Simulation summary

HSE06 gives substitutional Cl on the O site in Ba2HfFeO6 (Fm-3m) (1 out of 18) a density of states within about 0.4 eV of the Fermi level of 0.068 states/eV per atom, a spin polarisation near the Fermi level of 100 %, a net spin moment of the cell of 13 μB and a largest spin moment on one atom of 3.895 μB.